{"compound": "CsHg₂GaSe₄", "space_group": "I222", "method": "r2SCAN+D3(BJ)-ATM", "remark": "without LO-TO splitting", "ω_max(Γ) [1/cm]": 247}
{"compound": "B19 MoIr", "space_group": "Pmma", "system": "+2% biaxial strain in the (001) plane, other dimensions held", "method": "MACE-MPA-0 (machine-learned potential)", "remark": "without LO-TO splitting", "ω_max(Γ) [1/cm]": 173}
{"compound": "MoNi₂Ru", "space_group": "P4/mmm", "method": "DFT-PBEsol", "remark": "without LO-TO splitting", "ω_max(Γ) [1/cm]": 251}
{"compound": "Ca₂AsSb₂", "space_group": "Immm", "method": "DFT-r2SCAN", "remark": "without LO-TO splitting", "ω_max(Γ) [1/cm]": 216}
{"compound": "Al₅NP₄", "space_group": "Imm2", "method": "PET-MAD-S 1.6 (machine-learned potential)", "remark": "without LO-TO splitting", "ω_max(Γ) [1/cm]": 659}
{"compound": "CsLiZnTe₂", "space_group": "I4̄m2", "method": "PET-OMAD-S (machine-learned potential)", "remark": "without LO-TO splitting", "ω_max(Γ) [1/cm]": 333}
{"compound": "FeRu₃Al₄", "space_group": "P4/mmm", "system": "at the lattice parameters of FeNi₃Al₄", "method": "DFT-HSE06", "remark": "doubtful; without LO-TO splitting", "ω_max(Γ) [1/cm]": 459}
{"compound": "BaZnGe", "space_group": "P63/mmc", "system": "+0.8% biaxial strain in the (0001) plane", "method": "DFT-r2SCAN", "remark": "without LO-TO splitting", "ω_max(Γ) [1/cm]": 184}